DFT results

Heusler Pd2ZrAl [Fm-3m] by TASK (remark: not checked against measurements; the lattice has imaginary phonons at 295 K in one or more functionals) -> product ρλ of resistivity and mean free path (constant mean free path) 10.9 ×10⁻¹⁶ Ω m²